First-principles data

At the r2SCAN level, hexagonal Y4As2Te3 (space group P-6m2) shows a volume per atom of 32 A^3/atom.
According to LDA, hexagonal TaBiSe4 (space group P-6m2) (-3% (0001) biaxial strain) has a density of states within about 0.2 eV of the Fermi energy of 0.778 states/eV per atom.
According to PBE, tetragonal ScRuBi2O6 (space group P4/mmm) (under an applied pressure of 8 GPa) has a density of states within about 0.2 eV of the Fermi energy of 0.377 states/eV per atom, an electron spin polarization in an energy window around EF of -29.38 % and a largest single-site spin moment (m_max) of 0.615 Bohr magnetons.
According to HSE06@PBE, Sn2OF5 (space group C2/m) has a calculated minimum vertical band gap of 3.569 eV.
At the HSE06@PBE level, cubic SrSnO3 (space group Pm-3m) (at 7.5 GPa) shows a calculated electronic band gap of 3.3 eV. When SrSnO3 (orthorhombic perovskite, Pnma) at ambient pressure is measured, the band gap is 4.27 eV (indirect).
At the PET-OMAD-S (machine-learned potential) level, tetragonal Ti2ZrBa3O9 (space group P4/mmm) (-1.2% (001) biaxial strain) shows a volume per atom of 13 A^3/atom.
According to PBE, tetragonal Sn2RbNaI6 (space group P4/mmm) has a hole effective mass (harmonic mean over directions) of 0.045 m_e.
At the PBE+SOC level, rhombohedral CdSnSe2 (space group R3m) shows a calculated minimum vertical band gap of 0.819 eV.
According to PBEsol, In4P3Cl3 (space group Cm) has a density of states within about 0.2 eV of the Fermi energy of 0.146 states/eV per atom.
According to LDA, rhombohedral InTlNP (space group R3m) (under an applied pressure of 6 GPa) has a volume per atom of 19 A^3/atom.
At the PBE level, monoclinic ordered SnSe1.25S0.75 (space group Cm) (under uniaxial strain of +0.5% in the [100] direction) shows a distance from tin to the furthest atom in its first coordination sphere of 2.748 angstrom and an average lateral strain of -0.107 %.
At the PBE level, RbMg4ScAs4 (space group P2/m) (+3% biaxial strain in the (001) plane, other dimensions held) (remark: doubtful) shows a conduction-band effective mass of 0.44 m_e.
According to MS2, trigonal AlCuAg (space group P3m1) (under an applied pressure of 9 GPa) has a density of states within about 0.2 eV of the Fermi energy of 0.290 states/eV per atom and a mean Fermi velocity ⟨vF⟩ of 9.258 10⁵ m/s.
According to PET-OMat-S (machine-learned potential), cubic CrRb4S4 (space group P-43m) has a volume per atom of 33 A^3/atom.
According to r2SCAN+D3(BJ), H2CdO2 (space group P-3m1) (-0.5% biaxial strain in the (0001) plane) has a lattice strain Δd/d0 of the (0001) planes of 0.457 %.
At the r2SCAN level, trigonal Ge2PbC3 (space group P3m1) shows a density of states within about 0.2 eV of the Fermi energy of 0.144 states/eV per atom.
At the WC level, monoclinic ordered AlP0.75Sb0.25 (space group Cm) shows a hole effective mass (harmonic mean over directions) of 0.279 m_e.
According to r2SCAN, vaterite CaCO3 (Ama2 model) (under an applied pressure of 2.5 GPa) has a calculated electronic band gap of 5.2 eV.
According to PBE, rock-salt TiC has an E_f of -0.9 eV/atom. Experimentally, TiC (Fm-3m) has a formation enthalpy of -185 kJ/mol (NaCl type, 298 K).
At the MACE-MPA-0 (machine-learned potential) level, orthorhombic RhRu5 (space group Pmm2) shows a volume per atom of 14 A^3/atom.
According to PBE, hexagonal ZrN (space group P63/mmc) (-3% uniaxial deformation along [1-100], cell otherwise fixed) has a density of states within about 0.2 eV of the Fermi energy of 0.279 states/eV per atom, a strain-induced change in total energy of 17.33 meV/atom and a σ (uniaxial, tension positive) of -15.27 GPa.
At the revPBE level, cubic Rh4NiCuS8 (space group F-43m) shows a density of states within about 0.4 eV of the Fermi energy of 0.615 states/eV per atom.
At the SevenNet-0 (machine-learned potential) level, zinc-blende HfC (space group F-43m) shows a volume per atom of 16 A^3/atom.
At the GFN1-xTB (tight binding) level, rhombohedral GaB4N3P2 (space group R3m) (+3% (0001) biaxial strain) shows a volume per atom of 10 A^3/atom.